Computed values

Compound, Space group, Case, Method, Remark, Result
LaAlH6, Fm-3m, -, r2SCAN, -, lowest ω_opt(Γ) (< 0 if imaginary) -291.0 1/cm
InAlO3, R3c, with the lattice vectors of BiAlO3, DD-RSH-CAM, -, calculated lowest direct band-gap energy E_dir 4.519 eV
BeZn2HgTe4, P-42m, -, PBEsol, without LO-TO splitting, highest optical phonon frequency at Γ 422 1/cm
MgScAlO4, R3m, -, PBEsol, -, volume per atom 10.7 Å³ per atom
K2LiScI2Br4, I4/m, biaxially strained by -0.75% in the (110) plane, PBEsol, -, calculated bandgap energy 2.81 eV
Ba3Sr3S2Se4, Cm, -, r2SCAN, -, formation energy per atom -2.39 eV atom⁻¹
YFI2, P6_3/mmc, biaxially strained by -3% in the (11-20) plane, r2SCAN+D3(BJ)-ATM, -, strain energy per atom 9.368 meV atom⁻¹; ⟨σ∥⟩ (tension positive) -1.905 GPa
RbPtO6I, P312, "ε_biax = +1.6% in the (11-20) plane, all other strains zero", N12-SX, -, calculated bandgap energy 3.79 eV
BaZnOPo, P63mc, -, r2SCAN+rVV10, -, directionally averaged hole effective mass (harmonic mean) 0.247 m0
CsSrAs, P4/nmm, -, r2SCAN, -, conduction-band effective mass 0.25 m0
Ca2MgTe2S, Immm, -, optB88-vdW, -, formation energy per atom -1.66 eV atom⁻¹
CuPtF6, R-3, uniaxial strain ε = +1% along [0001], MS1, -, calculated bandgap energy 0.00 eV
tetragonal PbTiO3, P4mm, "-3.6% strain along [100], no Poisson relaxation", MS-B86bl, -, strain energy per atom 12.10 meV atom⁻¹; uniaxial stress σ (positive in tension) -7.456 GPa
CdZn4Se4Te, R3m, at 1.5 GPa, Stillinger-Weber (force field), -, volume per atom 24.2 Å³ per atom
Sn4PbGeSi2, Cm, biaxially strained by +3% in the (001) plane, HSE06, -, "near-Fermi-level density of states (DOS, window half-width ≈ 0.2 eV) 0.045 states/eV per atom; strain energy per atom 14.43 meV atom⁻¹; ⟨σ∥⟩ (tension positive) 2.529 GPa"
L12 VPd3, -, "ε_biax = +2.4% in the (111) plane, all other strains zero", r2SCAN, not the ground state, lowest ω_opt(Γ) (< 0 if imaginary) 112.3 1/cm